First-principles data

compound & case & theory & binding energy of Cu with a vacancy [eV] \\
\hline
orthorhombic tungsten monoboride & dilute Cu solute & r2SCAN & -0.07 \\